Simulation summary

When Ca3Ni3Ge (space group Cmcm) is calculated with DFT-r2SCAN, the electrons per atom (filled shells, Ni 3d) is 9.0, the band centre from the Fermi level (filled shells, Ni 3d) is -1.70 eV, the electrons per atom (filled shells, Ge 4s) is 1.7, the band centre from the Fermi level (filled shells, Ge 4s) is -8.92 eV, the electrons per atom (filled shells, Ge 4p) is 3.6 and the band centre from the Fermi level (filled shells, Ge 4p) is -3.09 eV.

When Pd2Pt4Cu (space group C2/m) is calculated with DFT-r2SCAN, the electrons per atom (filled shells, Pd 4d) is 9.3, the band centre from the Fermi level (filled shells, Pd 4d) is -2.86 eV, the electrons per atom (filled shells, Pt 5d) is 9.0, the band centre from the Fermi level (filled shells, Pt 5d) is -3.24 eV, the electrons per atom (filled shells, Cu 3d) is 9.7 and the band centre from the Fermi level (filled shells, Cu 3d) is -2.13 eV.

When Y8C3S (space group R-3m) is calculated with r²SCAN+rVV10, the electrons per atom (filled shells, Y 4d) is 1.9, the band centre from the Fermi level (filled shells, Y 4d) is -1.95 eV, the electrons per atom (filled shells, C 2p) is 3.3, the band centre from the Fermi level (filled shells, C 2p) is -2.13 eV, the electrons per atom (filled shells, S 3p) is 4.5 and the band centre from the Fermi level (filled shells, S 3p) is -5.28 eV.

When LiHfNiAl (space group F-43m) is calculated with DFT-r2SCAN, the electrons per atom (filled shells, Hf 5d) is 3.3, the band centre from the valence band top (filled shells, Hf 5d) is -1.76 eV, the electrons per atom (filled shells, Ni 3d) is 8.8, the band centre from the valence band top (filled shells, Ni 3d) is -1.96 eV, the electrons per atom (filled shells, Al 3p) is 2.8 and the band centre from the valence band top (filled shells, Al 3p) is -2.09 eV.

When IrTe8I5 (space group P-1) is calculated with r²SCAN+rVV10, the electrons per atom (filled shells, Ir 5d) is 8.1, the band centre from the valence band top (filled shells, Ir 5d) is -2.65 eV, the electrons per atom (filled shells, Te 5s) is 1.9, the band centre from the valence band top (filled shells, Te 5s) is -11.23 eV, the electrons per atom (filled shells, Te 5p) is 3.8 and the band centre from the valence band top (filled shells, Te 5p) is -3.21 eV.

We ran r²SCAN+U on CrSnIrO6 (space group P42nm) and found that its electrons per atom (filled shells, Ir 5d) is 6.4, its band centre from the valence band top (filled shells, Ir 5d) is -3.83 eV, its electrons per atom (filled shells, O 2p) is 4.9 and its band centre from the valence band top (filled shells, O 2p) is -3.84 eV.

We ran DFT-r2SCAN on LuCd2SbO6 (space group R3) and found that its electrons per atom (filled shells, Sb 5s) is 0.7, its band centre from the valence band top (filled shells, Sb 5s) is -7.64 eV, its electrons per atom (filled shells, Sb 5p) is 1.1, its band centre from the valence band top (filled shells, Sb 5p) is -4.26 eV, its electrons per atom (filled shells, O 2p) is 5.1 and its band centre from the valence band top (filled shells, O 2p) is -2.05 eV.

We ran r²SCAN+rVV10 on CdC5ONH5Cl2 (space group C2/c) and found that its electrons per atom (filled shells, C 2p) is 2.7, its band centre from the valence band top (filled shells, C 2p) is -5.03 eV, its electrons per atom (filled shells, O 2p) is 4.8, its band centre from the valence band top (filled shells, O 2p) is -3.43 eV, its electrons per atom (filled shells, Cl 3p) is 5.7 and its band centre from the valence band top (filled shells, Cl 3p) is -1.71 eV.

When Hf9Mo4Fe (space group P63/mmc) is calculated with DFT-r2SCAN, the electrons per atom (filled shells, Hf 5d) is 3.0, the band centre from the Fermi level (filled shells, Hf 5d) is -1.69 eV, the electrons per atom (filled shells, Mo 4d) is 5.3, the band centre from the Fermi level (filled shells, Mo 4d) is -2.04 eV, the electrons per atom (filled shells, Fe 3d) is 7.0 and the band centre from the Fermi level (filled shells, Fe 3d) is -1.78 eV.

We ran r²SCAN+rVV10 on Y3BBi (space group Cmmm) and found that its electrons per atom (filled shells, Y 4d) is 2.0, its band centre from the Fermi level (filled shells, Y 4d) is -2.01 eV, its electrons per atom (filled shells, B 2p) is 2.6, its band centre from the Fermi level (filled shells, B 2p) is -1.51 eV, its electrons per atom (filled shells, Bi 6s) is 1.7 and its band centre from the Fermi level (filled shells, Bi 6s) is -11.25 eV.

When MgCo4O8 (space group C2/m) is calculated with r²SCAN+U, the electrons per atom (filled shells, Co 3d) is 7.0, the band centre from the valence band top (filled shells, Co 3d) is -2.79 eV, the electrons per atom (filled shells, O 2p) is 4.9 and the band centre from the valence band top (filled shells, O 2p) is -3.18 eV.

We ran DFT-r2SCAN on Pd2InO4 (space group I41/a) and found that its electrons per atom (filled shells, Pd 4d) is 8.4, its band centre from the Fermi level (filled shells, Pd 4d) is -2.89 eV, its electrons per atom (filled shells, In 5s) is 0.6, its band centre from the Fermi level (filled shells, In 5s) is -5.08 eV, its electrons per atom (filled shells, In 5p) is 0.7 and its band centre from the Fermi level (filled shells, In 5p) is -4.09 eV.